compound & space group & case & functional & ΔE vs. the undeformed cell [meV per atom] & stress along the uniaxial loading direction (positive for tension) [GPa] \\
\hline
C & Fd-3m & +1.6% uniaxial strain along [001], other dimensions held & PET-OMat-S (machine-learned potential) & 4.629 & 15.98 \\
B3 ZnO & - & uniaxial strain ε = -3% along [111] & SCAN & 5.944 & -5.237 \\